{"compound": "Li₈Sb₂O₉", "space_group": "P1̄", "method": "DFT (r2SCAN)", "crystallographic density D_x [g/cm³]": 4.10, "decomposition energy (negative if stable) [meV atom⁻¹]": 72, "atomisation energy per atom [eV atom⁻¹]": 4.24}
{"compound": "SbSeCl", "space_group": "R-3m", "method": "optB86b-vdW", "crystallographic density D_x [g/cm³]": 4.58}
{"compound": "Sn₃Au₃Ti₂", "space_group": "Imm2", "method": "DFT (r2SCAN)", "crystallographic density D_x [g/cm³]": 9.33, "decomposition energy (negative if stable) [meV atom⁻¹]": 35, "atomisation energy per atom [eV atom⁻¹]": 3.96, "electronic density of states at the Fermi level N(E_F) [per eV per atom]": 0.58}
{"compound": "HoLi₂Sb", "space_group": "Fm3̄m", "method": "DFT (r2SCAN)", "crystallographic density D_x [g/cm³]": 6.51, "decomposition energy (negative if stable) [meV atom⁻¹]": 343, "electronic density of states at the Fermi level N(E_F) [per eV per atom]": 0.58}
{"compound": "AuPS₄", "space_group": "P1̄", "method": "optB86b-vdW", "crystallographic density D_x [g/cm³]": 3.90, "decomposition energy (negative if stable) [meV atom⁻¹]": -22}
{"compound": "lutetium triiodide", "space_group": "R3̄", "method": "DFT (PBE)", "crystallographic density D_x [g/cm³]": 4.75, "decomposition energy (negative if stable) [meV atom⁻¹]": -317, "atomisation energy per atom [eV atom⁻¹]": 3.39, "experiment": "density 5.68 g/cm³"}
{"compound": "Pa₂BaO₆", "space_group": "R32", "method": "DFT (r2SCAN)", "crystallographic density D_x [g/cm³]": 7.11, "decomposition energy (negative if stable) [meV atom⁻¹]": 104, "atomisation energy per atom [eV atom⁻¹]": 7.19}
{"compound": "FeMn₂Si", "space_group": "F4̄3m", "method": "DFT (PBE)", "crystallographic density D_x [g/cm³]": 7.38, "decomposition energy (negative if stable) [meV atom⁻¹]": -29, "atomisation energy per atom [eV atom⁻¹]": 4.67, "electronic density of states at the Fermi level N(E_F) [per eV per atom]": 0.14}
{"compound": "ZnNi₉Nb₂", "space_group": "P3̄m1", "method": "DFT (PBEsol)", "crystallographic density D_x [g/cm³]": 9.32, "electronic density of states at the Fermi level N(E_F) [per eV per atom]": 0.19}
{"compound": "AlMn₃TlO₈", "space_group": "Cm", "method": "r2SCAN+rVV10", "crystallographic density D_x [g/cm³]": 6.43, "decomposition energy (negative if stable) [meV atom⁻¹]": -32, "atomisation energy per atom [eV atom⁻¹]": 5.24}
{"compound": "Cr₃Mg₂Li₃O₈", "space_group": "F222", "method": "DFT (PBEsol)", "crystallographic density D_x [g/cm³]": 4.27}
{"compound": "Ga2Se2S", "space_group": "Cc", "method": "DFT (r2SCAN)", "crystallographic density D_x [g/cm³]": 4.51, "decomposition energy (negative if stable) [meV atom⁻¹]": 2, "atomisation energy per atom [eV atom⁻¹]": 3.48}